VMo2O6 (space group P42/mnm) by r²SCAN+U (remark: not an altermagnet) → maximum spin polarization of the current over all directions 0.00 %, maximum altermagnetic spin splitting 0.00 eV, average altermagnetic spin splitting 0.000 eV
Sc2Fe3Ga4 (space group Fmmm) by r²SCAN (remark: not an altermagnet) → maximum spin polarization of the current over all directions 0.00 %, maximum altermagnetic spin splitting 0.00 eV, average altermagnetic spin splitting 0.000 eV
Fe₂AlGe (space group Fm-3m, #225) by r²SCAN (remark: not an altermagnet) → maximum spin polarization of the current over all directions 0.00 %, maximum altermagnetic spin splitting 0.00 eV, average altermagnetic spin splitting 0.000 eV
Cu₃VO₆ (space group Cmc2₁, #36) by r²SCAN+U (remark: not an altermagnet) → maximum spin polarization of the current over all directions 0.00 %, maximum altermagnetic spin splitting 0.00 eV, average altermagnetic spin splitting 0.000 eV